Computed values

* BaBe2F8Na2 (R-3m, rhombohedral), on the lattice of Na2SrBe2F8: PBEsol electron band mass 0.54 m₀
* Ca2InLaS4 (P2/m, monoclinic): PBEsol volume 24.6 Å^3/atom
* alpha-CuGaO2, +3.38% shear strain between [1-100] and [0001]: HSE06 electron band mass 0.46 m₀
* GeNi5Si (P4/mmm, tetragonal): HSE06 density of states within about 0.2 eV of the Fermi energy 0.130 states/eV per atom
* ordered MoS0.5Se0.5Te (P3m1, trigonal): GW (G0W0 from r²SCAN) calculated E_g 0.54 eV
* Ba5Ga5Sn (P-6m2, hexagonal), +3.6% biaxial strain in the (0001) plane: r²SCAN+D3(BJ) volume 31.6 Å^3/atom
* SSeV (Cm, monoclinic): r²SCAN+D3(BJ) net magnetic moment μ 0.33 μB/atom
* C5CrSn4 (P3m1, trigonal): r2SCAN R(589 nm) 29.73 %, real part of the complex refractive index at 589 nm 3.285, imaginary part of the refractive index at 589 nm 0.581, real part of the complex refractive index at 193 nm 2.306, imaginary part of the refractive index at 193 nm 2.159